Calculated properties

derived from the RPA on a second structure type (on r2SCAN's orbitals) predicts that ScPtBi [F-43m] has a magnitude of the RPA energy difference from the ZrBeSi-type phase of 310 meV/atom.